3-atom Mn cluster on TiN(111) terminated by a complete F layer at the positions of the next N layer, lowest-energy flat-lying configuration
functional: r2SCAN+rVV10
remark: its magnetic state differs between methods; an idealized termination
shortest intracluster Mn–Mn distance: 2.72 Å
shortest distance to a surface F atom: 2.23 Å
Q_Bader of the cluster: 0.88 e
cluster-projected net spin moment, Hirshfeld scheme: 15.5 Bohr magnetons
adhesion energy of the cluster to the support, without cluster relaxation energy (positive = attractive): 0.99 eV

a 3-atom Mn cluster on Mo(110), lowest flat-lying form
functional: r2SCAN+rVV10
remark: its magnetic state differs between methods
shortest intracluster Mn–Mn distance: 2.82 Å
shortest distance to a surface Mo atom: 2.58 Å
Q_Bader of the cluster: 0.52 e
cluster-projected net spin moment, Hirshfeld scheme: 12.9 Bohr magnetons
adhesion energy of the cluster to the support, without cluster relaxation energy (positive = attractive): 8.61 eV

2-atom Mn cluster on the bare, p(2×2)-reconstructed Si(100) surface with buckled dimers, most stable structure that is 3D or stands on the surface
functional: r2SCAN+rVV10
remark: may include a change of the surface itself; an atom lies within the surface
shortest intracluster Mn–Mn distance: 2.58 Å
shortest distance to a surface Si atom: 2.46 Å
Q_Bader of the cluster: 1.22 e
cluster-projected net spin moment, Hirshfeld scheme: 8.3 Bohr magnetons
adhesion energy of the cluster to the support, without cluster relaxation energy (positive = attractive): 4.81 eV

InP(110)-supported Mn_6 cluster (bare support), lowest-energy flat-lying configuration
functional: r2SCAN+rVV10
remark: the flat form isn't level
shortest intracluster Mn–Mn distance: 2.66 Å
shortest distance to a surface P atom: 2.40 Å
Q_Bader of the cluster: 3.21 e
cluster-projected net spin moment, Hirshfeld scheme: 8.8 Bohr magnetons
adhesion energy of the cluster to the support, without cluster relaxation energy (positive = attractive): 12.11 eV

adsorbed manganese cluster of 2 atoms on single-layer MoTe2, lowest-energy flat-lying configuration
functional: r2SCAN+rVV10
remark: an atom lies within the surface; its magnetic state differs between methods; the flat form isn't level
shortest intracluster Mn–Mn distance: 2.57 Å
shortest distance to a surface Mo atom: 2.46 Å
Q_Bader of the cluster: 0.98 e
cluster-projected net spin moment, Hirshfeld scheme: 0.6 Bohr magnetons
adhesion energy of the cluster to the support, without cluster relaxation energy (positive = attractive): 2.77 eV

4-atom manganese cluster supported on β-Si3N4(10-10) bearing 4.5 NH2 and 4.5 NH per square nanometre, most stable structure that is 3D or stands on the surface
functional: r2SCAN+rVV10
remark: may include a change of the surface itself; its magnetic state differs between methods
shortest intracluster Mn–Mn distance: 2.63 Å
shortest distance to a surface N atom: 2.16 Å
Q_Bader of the cluster: 0.11 e
cluster-projected net spin moment, Hirshfeld scheme: 17.9 Bohr magnetons
adhesion energy of the cluster to the support, without cluster relaxation energy (positive = attractive): 2.13 eV

Mn ad-cluster of 6 atoms on Rh(111), most stable structure that is 3D or stands on the surface
functional: DFT (PBEsol)
shortest intracluster Mn–Mn distance: 2.28 Å
shortest distance to a surface Rh atom: 2.43 Å
Q_Bader of the cluster: 2.06 e
cluster-projected net spin moment, Hirshfeld scheme: 9.3 Bohr magnetons
adhesion energy of the cluster to the support, without cluster relaxation energy (positive = attractive): 14.75 eV